Calculations on LiNbIrIn [F-43m] with DFT-PBEsol yield a C44 of 103.5 GPa, an isotropic Poisson ratio (VRH) of 0.305, a speed of sound (longitudinal, polycrystalline) of 5.013 km/s, a polycrystalline transverse sound velocity of 2.656 km/s and a Debye temperature from elastic wave velocities of 353.9 K.
With MACE-MPA-0 (machine-learned potential), we obtain for CdAg6Al [P-6m2, #187] a C44 of 23.30 GPa, an isotropic Poisson ratio (VRH) of 0.358, a speed of sound (longitudinal, polycrystalline) of 3.497 km/s, a polycrystalline transverse sound velocity of 1.642 km/s and a Debye temperature from elastic wave velocities of 210.1 K.
With SevenNet-l3i5 (machine-learned potential), we obtain for Ca2Au2PSb [P3m1, #156] a C44 of 16.85 GPa, an isotropic Poisson ratio (VRH) of 0.355, a speed of sound (longitudinal, polycrystalline) of 3.191 km/s, a polycrystalline transverse sound velocity of 1.515 km/s and a Debye temperature from elastic wave velocities of 176.6 K.
With PET-OMat-S (machine-learned potential), we obtain for La3CuN3 [P4/mmm] a C44 of 44.79 GPa, an isotropic Poisson ratio (VRH) of 0.285, a speed of sound (longitudinal, polycrystalline) of 5.138 km/s, a polycrystalline transverse sound velocity of 2.815 km/s and a Debye temperature from elastic wave velocities of 357.6 K.
Calculations on Mg2Hg5S7 [R3m, #160] with MACE-MPA-0 (machine-learned potential) yield a C44 of 13.61 GPa, an isotropic Poisson ratio (VRH) of 0.358, a speed of sound (longitudinal, polycrystalline) of 3.510 km/s, a polycrystalline transverse sound velocity of 1.650 km/s and a Debye temperature from elastic wave velocities of 186.6 K.
Calculations on TiSi3C4 [P3m1, #156] with PET-OMAD-S (machine-learned potential) yield a C44 of 60.44 GPa, an isotropic Poisson ratio (VRH) of 0.272, a speed of sound (longitudinal, polycrystalline) of 9.904 km/s, a polycrystalline transverse sound velocity of 5.539 km/s and a Debye temperature from elastic wave velocities of 825.7 K.
Calculations on Ca2MoInN [P4/mmm] with PET-OMat-S (machine-learned potential) yield a C44 of 59.56 GPa, an isotropic Poisson ratio (VRH) of 0.267, a speed of sound (longitudinal, polycrystalline) of 5.076 km/s, a polycrystalline transverse sound velocity of 2.864 km/s and a Debye temperature from elastic wave velocities of 347.6 K.
With PET-OMat-S+D3(BJ) (machine-learned potential), we obtain for KLi5Bi2 [P3m1, #156] a C44 of 7.93 GPa, an isotropic Poisson ratio (VRH) of 0.221, a speed of sound (longitudinal, polycrystalline) of 3.021 km/s, a polycrystalline transverse sound velocity of 1.808 km/s and a Debye temperature from elastic wave velocities of 205.7 K.
Calculations on NiCo2Cd3 [P4/mmm] with PET-OMat-S (machine-learned potential) yield a C44 of 76.83 GPa and an isotropic Poisson ratio (VRH) of 0.387.
Calculations on SrAgIn2Ge [I4mm, #107] with PET-MAD-S 1.6 (machine-learned potential) yield a C44 of 24.83 GPa and an isotropic Poisson ratio (VRH) of 0.305.
Calculations on Ga2CS [I-42d, #122] with PET-OMat-S+D3(BJ) (machine-learned potential) yield a C44 of 91.94 GPa, an isotropic Poisson ratio (VRH) of 0.237, a speed of sound (longitudinal, polycrystalline) of 6.378 km/s, a polycrystalline transverse sound velocity of 3.743 km/s and a Debye temperature from elastic wave velocities of 492.6 K.
With EAM (force field), we obtain for CoPdNi4 [P3m1, #156] a C44 of 54.96 GPa, an isotropic Poisson ratio (VRH) of 0.328, a speed of sound (longitudinal, polycrystalline) of 5.177 km/s, a polycrystalline transverse sound velocity of 2.621 km/s and a Debye temperature from elastic wave velocities of 384.7 K.